Computed values

Mo₃Nb₂ [R3̄m], neutral B at an interstitial site (Bᵢ), Nb-rich limit, 35-atom supercell
functional: r2SCAN
energy of formation: 1.18 eV

In₄CuLiAs₂S₄ [Pmn2₁]
functional: PBEsol+D3
theoretical bandgap energy: 0.00 eV

ordered Hf₀.₈Ti₀.₂N [I4/m]
functional: MS-B86bl
N(E) within ~0.2 eV of E_F: 0.358 states/eV per atom

Ga₄CoIr₂ [R3̄m]
functional: r2SCAN+SOC
N(E) within ~0.4 eV of E_F: 0.523 states/eV per atom

MoTi(0 1 0) surface [Pmmn], thickness t = 7.9 Å
functional: r2SCAN
E_vac − E_F: 3.46 eV

Y2CF2, (11-20) film, about 7 Å thick (on the ordered crystal's own axes), with Lu for the outermost Y
functional: HSEsol
VBM depth below vacuum: 3.72 eV

ordered ZnS₀.₂₅Te₀.₁₂₅Se₀.₆₂₅ [Pm]
functional: evGW@r2SCAN
strong-absorption edge at α = 10 × 10⁴ cm⁻¹: 4.087 eV
reflectance at 589 nm: 19.17 %
n at 589 nm: 2.558
optical constant k at λ = 589 nm: 0.000
n at 193 nm: 3.210
optical constant k at λ = 193 nm: 1.350

Ruddlesden–Popper Sr3Ti2O7 [I4/mmm], Mn substituting for Ti, 1 in 8
functional: r2SCAN
substitutional energy: 3.97 eV

Bi₂MgSr₂(1 1 0) surface [Cmc2₁], thickness t = 4.7 Å
functional: PBEsol
VBM depth below vacuum: 3.78 eV

rock-salt strontium polonide(0 0 1) surface, thickness t = 6.8 Å
functional: LDA
E_vac − E_CBM: 3.22 eV

NbCs₂ClI₅ [I4mm], K substituting for Cs (K_Cs), 25% K substitution
functional: r2SCAN+SOC
N(E) within ~0.4 eV of E_F: 0.733 states/eV per atom

Ru₉MoNb₂ [P4/mmm]
functional: r2SCAN
N(E) within ~0.4 eV of E_F: 1.022 states/eV per atom

ordered Mg₀.₁₂₅Cd₀.₁₂₅Zn₀.₇₅S [P4̄2m], neutral S vacancy defect (Vac_S) (next to 1 Mg and 3 Zn), 32-atom simulation cell, with respect to the elemental phases
functional: PBEsol
energy of formation: 3.73 eV

ordered ScAs₀.₅Sb₀.₅ [P4/mmm]
functional: r2SCAN
ΔH_f: -1.31 eV per atom

BeZnS2 [Pna21], neutral Be vacancy, 32-atom cell, from the pure elements
functional: r2SCAN
energy of formation: 5.12 eV

Mn₇Zr₆(101̄1) surface [R3̄m], thickness t = 4.2 Å
functional: HSE06
theoretical bandgap energy: 0.00 eV

MgRb₃H₅ [I4/mcm], Au substituting for Mg (Au_Mg), 1/4 substitution
functional: PBEsol+D3
net spin magnetic moment per cell: 0.999 μ_B
maximum atom-resolved spin moment: 0.159 μ_B

Na3Sn2F6Cl [R-3c]
functional: HSE06
remark: doubtful: it includes the strain energy of another functional's geometry
ΔH_f: -2.45 eV per atom

Fe₆Ge₂P(101̄0) surface [P6̄2m], thickness t = 21.8 Å
functional: r2SCAN
E_vac − E_F: 4.56 eV

Ga₂In₅As₇ [R3m], neutral As vacancy defect (Vac_As) (site 3 of 7), 42-atom supercell
functional: LDA
remark: doubtful
net spin magnetic moment per cell: 0.170 μ_B
maximum atom-resolved spin moment: 0.035 μ_B

In₂S₂Se [C2/c], Pb substituting for In (Pb_In), 1/12 substitution
functional: r2SCAN
theoretical maximum gap around the Fermi energy: 0.298 eV
theoretical energy separation between the highest filled and lowest empty states: 0.000 eV

SnGe₄C [Cm]
functional: OFR2
N(E) within ~0.4 eV of E_F: 0.118 states/eV per atom

Ni₃Co₄Ir(112̄0) surface [P3m1], thickness t = 3.8 Å
functional: HSE12s
E_vac − E_F: 4.10 eV

Sc₅Si₃ [P6₃/mcm], Bi substituting for Sc (Bi_Sc) (8-fold site), 5% Bi substitution
functional: r2SCAN
unit cell dimension a: 7.949 Å
unit-cell edge length c: 5.808 Å
average bond length at the dopant site (8 nearest neighbors): 2.959 Å
volumetric strain based on volume per atom: 1.122 %

ordered W₀.₁Mo₀.₉(1 1 0) surface [P4/mmm], thickness t = 6.6 Å
functional: r2SCAN
E_surf: 3.15 J/m2

ordered InSn₀.₅Ge₀.₅Te₂ [P2/m], Bi substituting for Te (Bi_Te) (next to 2 Ge, 3 In and 1 Sn), 4.17% Bi substitution
functional: HSE06
N(E) within ~0.4 eV of E_F: 0.335 states/eV per atom

CdZn2SeTe2 [I-4m2]
functional: r2SCAN
average volume per atom: 28.6 Å³ per atom

Sc2GaAl3N6 [P4mm], Ca substituting for Sc (site 1 of 2), 1 in 8
functional: PBEsol
substitutional energy: 4.10 eV

Zn₂Ni₃Zr(101̄0) surface [P3̄m1], thickness t = 10.8 Å
functional: MACE-MPA-0 (machine-learned potential)
E_surf: 1.64 J/m2

In₂Ag₂GeO₆ [C2/m]
functional: LDA
electron effective mass m*: 0.40 m_0

BiRuAs(0 1 0) surface [P2₁/c], thickness t = 9.7 Å
functional: PBEsol
E_surf: 1.05 J/m2

GaMg [Cmcm]
functional: SCAN
N(E) within ~0.4 eV of E_F: 0.285 states/eV per atom